GaZrSc2 in P4/mmm, #123 was studied in r2SCAN, where its scandium electric field gradient (Vzz) equals -0.92 ×10²¹ V/m², its Sc quadrupolar asymmetry parameter ηQ equals 0.00, its Sc NQCC (absolute value) equals 4.90 MHz, its highest Sc NQR frequency equals 1.05 MHz, its zirconium electric field gradient (Vzz) equals 4.19 ×10²¹ V/m² and its Zr quadrupolar asymmetry parameter ηQ equals 0.00.
Ga3Sr2Si in Fmmm, #69 was studied in r2SCAN (remark: metallic, and in good metals electrons carry most of the heat), where its Pugh's ratio B/G equals 1.15, its longitudinal sound velocity vL equals 5.01 km s⁻¹, its transverse sound velocity equals 3.18 km s⁻¹, its Debye-averaged speed of sound equals 3.50 km s⁻¹, its Debye temperature equals 357 K and its minimum lattice thermal conductivity equals 0.74 W m-1 K-1.
BaCaGa2 in Pnma was studied in r2SCAN, where its wavelength of the reflectance dip equals 390 nm and its R_min at the reflectivity dip equals 36 %.
Ag3CaSr2 in P-3m1, #164 was studied in r2SCAN, where its real permittivity ε′ at 633 nm equals -0.10 and its Im(ε) at 633 nm equals 8.7.
GaIr4Sc5 in P4/mmm, #123 was studied in r2SCAN, where its shortest Sc–Ir distance equals 2.76 Å and its shortest Sc–Ga distance equals 2.88 Å.
ZnAu2La2 in C2/m, #12 was studied in r2SCAN, where its avg. Bader charge (La) equals 1.46 e, its avg. Bader charge (Au) equals -1.41 e and its avg. Bader charge (Zn) equals -0.12 e.
Within r2SCAN+U, WAmRa2O6 in Fm-3m, #225 is found to have an interband imaginary permittivity ε″ at 0.5 eV of 23, an interband imaginary permittivity ε″ at 0.75 eV of 11, an interband imaginary permittivity ε″ at 1 eV of 10, an interband imaginary permittivity ε″ at 1.25 eV of 8.6, an interband imaginary permittivity ε″ at 1.5 eV of 3.7 and an interband imaginary permittivity ε″ at 2 eV of 0.00.
Within r2SCAN, Ga2Nb3TiC2 in P3m1, #156 is found to have a ρλ product along the least favorable axis of 37.0 ×10⁻¹⁶ Ω m².